DFT results

OSc3Sn(101) (space group P4/mbm), film 12.7 angstroms in thickness / BEEF-vdW (remark: doubtful: it includes the strain energy of another functional's geometry) / E_surf 1.19 J/m2
Ag2K10O4PdPt (space group I4/mmm) / SevenNet-0 (machine-learned potential) / Hill shear modulus 10.23 GPa / E_VRH 25.93 GPa / highest zone-center phonon frequency of the computed cell 600.3 cm^-1 / excess enthalpy over a mechanical mixture of P4/mmm K5PtAgO2 and P4/mmm K5PdAgO2 0.692 meV/atom / Poisson's ratio (Hill) 0.267 / aggregate compressional wave velocity VP 3.283 km s⁻¹
Cl6Li2Te (space group P-31m) / r2SCAN+D3(BJ)-ATM / hole effective mass (harmonic mean over directions) 1.752 m₀
KAgF3 (space group Pnma), (100) surface, 6.2 Å film / hybrid DFT (HSE06) (remark: doubtful: it includes the strain energy of another functional's geometry) / E_surf 0.10 J/m2
AsCu5Sn (space group P4/mmm), Pb atom occupying an As lattice site, 1-in-4 replacement / r2SCAN+SOC (remark: doubtful: it includes the strain energy of another functional's geometry) / energy of substitution 1.32 eV
CdO2Rb2(010) (space group Pbcn), film 9.5 angstroms in thickness / SevenNet-0 (machine-learned potential) / E_surf 0.40 J/m2
gadolinium disilicate (space group C2/m), neutral vacancy on the O sublattice (site 1 of 3), calculated in a cell of 33 atoms / hybrid DFT (HSE06) / calculated largest energy gap near the Fermi level 5.246 eV / calculated HOMO-LUMO gap 5.246 eV / net spin magnetic moment per cell 42 Bohr magnetons / highest spin moment of any atom 6.931 Bohr magnetons
Li3O12SrTa4 (space group Im-3), Cu atom occupying a Li lattice site, 1-in-6 replacement / r2SCAN+D3(BJ)-ATM / electronic density of states near the Fermi level (within about 0.4 eV) 0.141 states/eV per atom
AtFPb, Ge atom occupying a Pb lattice site in a sheet, 1-in-8 replacement / hybrid DFT (HSE06) (remark: doubtful: it includes the strain energy of another functional's geometry) / energy of substitution 1.46 eV
AlIr3V2 (space group P4/mmm), Ge atom occupying an Al lattice site, 1-in-4 replacement / DFT (r2SCAN) / electronic density of states near the Fermi level (within about 0.4 eV) 0.720 states/eV per atom
Ga2InN5Sc2 (space group C2/m) / DFT-PBEsol / Debye temperature from elastic wave velocities 647.7 K
InAlAsSb (space group Pmmn) / hybrid DFT (HSE06) / electronic density of states near the Fermi level (within about 0.4 eV) 0.338 states/eV per atom
calcium metavanadate (space group C2/m), Ti atom occupying a vanadium lattice site, 1-in-6 replacement / hybrid DFT (HSE06) / calculated largest energy gap near the Fermi level 2.736 eV / calculated HOMO-LUMO gap 1.805 eV / net spin magnetic moment per cell 1 Bohr magnetons / highest spin moment of any atom 0.540 Bohr magnetons
PtNi3 (space group R-3m) / MACE-MPA-0 (machine-learned potential) / aggregate compressional wave velocity VP 5.165 km s⁻¹ / shear sound speed (polycrystalline) 2.713 km s⁻¹ / Debye temperature from elastic wave velocities 392.2 K
In3Se (space group R-3m) / DFT (r2SCAN) / electronic density of states near the Fermi level (within about 0.4 eV) 0.360 states/eV per atom
AgAu2In(100) (space group I-4m2), film 8.2 angstroms in thickness / DFT (r2SCAN) / average distance from each atom to its closest neighbor 2.826 Å / slab thickness d between the centres of the outermost atoms 6.600 Å / minimum interatomic distance 2.795 Å